Calculated properties

formula, system, theory, remark, vertical charge transition level (charge +2 to +1) above the valence-band maximum of 4H-SiC [eV], relaxation energy after the vertical transition from charge +2 to +1 [eV], ΔQ (+2/+1) [amu^½ Å]
C interstitial near the nitrided SiO2/4H-SiC interface on the polar (0001) and (000-1) faces, "0.6 Å into the amorphous SiO2 from interface 2, the C face, (000-1), of 4H-SiC against nitrided SiO2, bonded to 1 N + 1 O + 1 Si at charge +2, bonded to 1 N + 1 O + 2 Si at charge -2", HSE06, one site in one model; a metastable level; its depth differs with its charge; this method missed its lab check; includes rebonding, 1.33, 1.08, 11.4